First-principles data

Task: estimate the r²SCAN molecular dynamics result for one impact of a neutral 35 eV Ar atom on rearranged amorphous Si3N4 with F and NH (θi = 0°, aim point 0.1 Å off the centre of the largest gap between the top atoms, impact parameters 0.24 Å to H (1.7 Å below the top) and 0.37 Å to N (2.5 Å below the top), T = 0 K, depth zero at the host's topmost atom and positive inward) (remark: one trajectory, not a mean; a learned potential made the glass).
Answer: ΔE_pot(t = 267.6 fs) 13.60 eV